r2SCAN predicts that HfO7Si2Sn in C2, no. 5 (remark: has imaginary modes) has a lowest phonon frequency ω_min (imaginary shown as negative) of -68 cm^-1, a highest lattice vibrational frequency of 1078 cm^-1 and a frequency of the uppermost LO branch as q → 0 of 1078 cm^-1.
r2SCAN+rVV10 gives Cl4H2RbTl in I422, no. 97 (remark: has imaginary modes) a lowest phonon frequency ω_min (imaginary shown as negative) of -17 cm^-1, a highest lattice vibrational frequency of 1203 cm^-1 and a frequency of the uppermost LO branch as q → 0 of 1203 cm^-1.
r2SCAN+rVV10 predicts that BaGeSe4Sr in P2_1/m, no. 11 (remark: has imaginary modes) has a lowest phonon frequency ω_min (imaginary shown as negative) of -31 cm^-1, a highest lattice vibrational frequency of 313 cm^-1 and a frequency of the uppermost LO branch as q → 0 of 313 cm^-1.
r2SCAN+rVV10 gives AuBaFTe in P4/nmm, no. 129 (remark: has imaginary modes) a lowest phonon frequency ω_min (imaginary shown as negative) of -41 cm^-1, a highest lattice vibrational frequency of 315 cm^-1 and a frequency of the uppermost LO branch as q → 0 of 315 cm^-1.
r2SCAN gives Hf3O10Sr4 in Cmce, no. 64 (remark: has imaginary modes) a lowest phonon frequency ω_min (imaginary shown as negative) of -77 cm^-1 and a highest lattice vibrational frequency of 824 cm^-1.
r2SCAN+rVV10 gives BN in P63/mmc (remark: has imaginary modes) a lowest phonon frequency ω_min (imaginary shown as negative) of -48 cm^-1, a highest lattice vibrational frequency of 1618 cm^-1 and a frequency of the uppermost LO branch as q → 0 of 1618 cm^-1. In the lab, BN (cubic, zinc blende, F-43m) shows a zone-centre LO phonon of 1305 cm⁻¹ (298 K, Raman scattering).
r2SCAN predicts that AgO6ScSe2 in Pnma, no. 62 (remark: has imaginary modes) has a lowest phonon frequency ω_min (imaginary shown as negative) of -79 cm^-1, a highest lattice vibrational frequency of 889 cm^-1 and a frequency of the uppermost LO branch as q → 0 of 889 cm^-1.
r2SCAN predicts that silicon dicarbodiimide in Pn-3m, no. 224 (remark: has imaginary modes) has a lowest phonon frequency ω_min (imaginary shown as negative) of -65 cm^-1 and a highest lattice vibrational frequency of 2478 cm^-1.
r2SCAN+U predicts that BaMoO3 in Cm, no. 8 (remark: has imaginary modes) has a lowest phonon frequency ω_min (imaginary shown as negative) of -228 cm^-1, a highest lattice vibrational frequency of 703 cm^-1 and a frequency of the uppermost LO branch as q → 0 of 697 cm^-1.
r2SCAN+U predicts that MnO6Sr2Zr in Fm-3m, no. 225 (remark: has imaginary modes) has a lowest phonon frequency ω_min (imaginary shown as negative) of -91 cm^-1 and a highest lattice vibrational frequency of 830 cm^-1.
r2SCAN+rVV10 predicts that Cl4KSc in Pbcn, no. 60 (remark: has imaginary modes) has a lowest phonon frequency ω_min (imaginary shown as negative) of -16 cm^-1, a highest lattice vibrational frequency of 387 cm^-1 and a frequency of the uppermost LO branch as q → 0 of 387 cm^-1.
r2SCAN predicts that ZrSnF6 in Fm-3m (remark: has imaginary modes) has a lowest phonon frequency ω_min (imaginary shown as negative) of -84 cm^-1 and a highest lattice vibrational frequency of 605 cm^-1.
r2SCAN gives M-niobium pentoxide in I4/mmm, no. 139 (remark: has imaginary modes) a lowest phonon frequency ω_min (imaginary shown as negative) of -85 cm^-1 and a highest lattice vibrational frequency of 1021 cm^-1.
r2SCAN+U gives Ca2CrO6Ta in C2/m, no. 12 (remark: has imaginary modes) a lowest phonon frequency ω_min (imaginary shown as negative) of -115 cm^-1 and a highest lattice vibrational frequency of 854 cm^-1.
r2SCAN predicts that SrGa2O(BO3)2 in R32 (remark: has imaginary modes) has a lowest phonon frequency ω_min (imaginary shown as negative) of -61 cm^-1, a highest lattice vibrational frequency of 1380 cm^-1 and a frequency of the uppermost LO branch as q → 0 of 1380 cm^-1.
r2SCAN+rVV10 predicts that CrKP2Se7 in C2, no. 5 (remark: has imaginary modes) has a lowest phonon frequency ω_min (imaginary shown as negative) of -15 cm^-1, a highest lattice vibrational frequency of 483 cm^-1 and a frequency of the uppermost LO branch as q → 0 of 479 cm^-1.
r2SCAN predicts that O8Ti3Zn2 in C2/m, no. 12 (remark: has imaginary modes) has a lowest phonon frequency ω_min (imaginary shown as negative) of -34 cm^-1, a highest lattice vibrational frequency of 750 cm^-1 and a frequency of the uppermost LO branch as q → 0 of 750 cm^-1.
r2SCAN+rVV10 gives AlSbSe3 in Cmc2_1, no. 36 (remark: has imaginary modes) a lowest phonon frequency ω_min (imaginary shown as negative) of -10 cm^-1, a highest lattice vibrational frequency of 438 cm^-1 and a frequency of the uppermost LO branch as q → 0 of 438 cm^-1.
r2SCAN+U gives Rb3VF6 in C2/m (remark: has imaginary modes) a lowest phonon frequency ω_min (imaginary shown as negative) of -30 cm^-1, a highest lattice vibrational frequency of 557 cm^-1 and a frequency of the uppermost LO branch as q → 0 of 557 cm^-1.
r2SCAN+U predicts that F6NiZn2 in C2/m, no. 12 (remark: has imaginary modes) has a lowest phonon frequency ω_min (imaginary shown as negative) of -45 cm^-1, a highest lattice vibrational frequency of 645 cm^-1 and a frequency of the uppermost LO branch as q → 0 of 645 cm^-1.
r2SCAN gives cubic F6GaKRb2 (remark: has imaginary modes) a lowest phonon frequency ω_min (imaginary shown as negative) of -40 cm^-1 and a highest lattice vibrational frequency of 549 cm^-1.
r2SCAN+rVV10 predicts that AgAuGa2Se4 in I-4, no. 82 (remark: has imaginary modes) has a lowest phonon frequency ω_min (imaginary shown as negative) of -21 cm^-1.
r2SCAN gives Sr2Ru3O10 in P-1 (remark: has imaginary modes) a lowest phonon frequency ω_min (imaginary shown as negative) of -169 cm^-1, a highest lattice vibrational frequency of 768 cm^-1 and a frequency of the uppermost LO branch as q → 0 of 760 cm^-1.
r2SCAN+U gives CrF6Zr in I4/mmm, no. 139 (remark: has imaginary modes) a lowest phonon frequency ω_min (imaginary shown as negative) of -24 cm^-1, a highest lattice vibrational frequency of 652 cm^-1 and a frequency of the uppermost LO branch as q → 0 of 652 cm^-1.
r2SCAN gives Ca2SiO4 in P21/m (remark: has imaginary modes) a lowest phonon frequency ω_min (imaginary shown as negative) of -58 cm^-1, a highest lattice vibrational frequency of 1020 cm^-1 and a frequency of the uppermost LO branch as q → 0 of 1020 cm^-1.
r2SCAN+rVV10 predicts that CaSSb2Sr3 in Immm, no. 71 (remark: has imaginary modes) has a lowest phonon frequency ω_min (imaginary shown as negative) of -44 cm^-1, a highest lattice vibrational frequency of 407 cm^-1 and a frequency of the uppermost LO branch as q → 0 of 407 cm^-1.
r2SCAN gives calcium thiosilicate in Ama2, no. 40 (remark: has imaginary modes) a lowest phonon frequency ω_min (imaginary shown as negative) of -36 cm^-1, a highest lattice vibrational frequency of 556 cm^-1 and a frequency of the uppermost LO branch as q → 0 of 556 cm^-1.
r2SCAN gives cubic strontium stannate in Pm-3m, no. 221 (remark: has imaginary modes) a lowest phonon frequency ω_min (imaginary shown as negative) of -169 cm^-1, a highest lattice vibrational frequency of 831 cm^-1 and a frequency of the uppermost LO branch as q → 0 of 796 cm^-1.
r2SCAN gives CaGa2GeO6 in C2/c, no. 15 (remark: has imaginary modes) a lowest phonon frequency ω_min (imaginary shown as negative) of -36 cm^-1, a highest lattice vibrational frequency of 870 cm^-1 and a frequency of the uppermost LO branch as q → 0 of 870 cm^-1.
r2SCAN gives AgAlCuF6 in P-31c, no. 163 (remark: has imaginary modes) a lowest phonon frequency ω_min (imaginary shown as negative) of -56 cm^-1, a highest lattice vibrational frequency of 660 cm^-1 and a frequency of the uppermost LO branch as q → 0 of 660 cm^-1.
r2SCAN+rVV10 gives C12H26N6O8 in P-1 (remark: has imaginary modes) a lowest phonon frequency ω_min (imaginary shown as negative) of -533 cm^-1, a highest lattice vibrational frequency of 3583 cm^-1 and a frequency of the uppermost LO branch as q → 0 of 3583 cm^-1.
r2SCAN predicts that N6Sr3W2 in I4/mmm, no. 139 (remark: has imaginary modes) has a lowest phonon frequency ω_min (imaginary shown as negative) of -362 cm^-1 and a highest lattice vibrational frequency of 935 cm^-1.